{"compound": "silicon-I", "system": "O_i-S_Si associate, charge +1, spin 1/2, about C1 symmetry, nucleus: Si with 4 Si at 2.35 to 2.36 Å, 5.75 Å from the atom with the most spin", "method": "HSE06", "remark": "the isotropic part lacks core polarization", "isotropic ²⁹Si hyperfine coupling a [MHz]": -27.8, "axial ²⁹Si hyperfine coupling b (A∥ = a + 2b) [MHz]": -1.95}